Simulation summary

## antiparallel bilayer of WGe2N4 with its upper layer shifted 1/6 of the cell's long diagonal from AbBcBbA AcCbCcA stacking, sites lettered from the bottom, anions in capitals, AbBcBbA BaAcAaB is at 1/3
r2SCAN+rVV10 results
remark: not checked against measurements
ΔE vs. AbBcBbA BaAcAaB stacking: 68.24 meV per unit cell
interlayer spacing d (between the facing atomic planes): 3.116 Å

## bilayer of MoSiGeN4 (N-Ge-N-Mo-N-Si-N from the bottom) on WSi2N4 in AbBcBbA CbBaBbC stacking, sites labeled bottom to top, uppercase for anions and lowercase for cations, strained to the same lattice parameter
HSE06-D3(BJ) on r2SCAN+rVV10 geometries results
remark: not checked against measurements; sensitive to the layer spacing, which this method didn't relax
ΔE vs. AbBcBbA BaAcAaB stacking: 55.51 meV per unit cell